Computed values

| compound | symmetry | system | theory | remark | ionization potential [eV] | experiment |
|---|---|---|---|---|---|---|
| AlGa<sub>2</sub>Sb<sub>3</sub> | I-4m2, #119 | (100) facet, 8.8 Å film | PBE+D4 | - | 4.68 | - |
| Sb<sub>2</sub>Te<sub>3</sub> (antimony tritelluride) | R-3m, #166 | nanosheet, 2 layers | revPBE+D3(BJ) | - | 3.81 | - |
| rock-salt scandium mononitride | - | (001) facet, 9.0 Å film | HSE06 hybrid DFT | - | 4.08 | - |
| O<sub>3</sub>SSn<sub>4</sub> | - | nanosheet | DFT (PBEsol) | doubtful | 5.22 | - |
| alpha-rhodium sesquioxide | - | (0001) facet, 9.3 Å film | r2SCAN meta-GGA | - | 5.17 | - |
| indium(III) antimonide-I | - | (110) facet, 9.4 Å film | PBE+D3 | - | 4.58 | ionisation energy = 4.77 eV (single crystal, (110) face, 300 K, p-type, 5e14 cm-3, photoelectric emission) |
| CdSb-type zinc monoantimonide | - | (010) facet, 11.7 Å film | DFT-LDA | - | 4.55 | - |
| ordered Cd<sub>0.25</sub>Zn<sub>0.75</sub>O | P3m1, #156 | (11-20) facet, 4.9 Å film | PBE+D3(BJ) | - | 5.90 | - |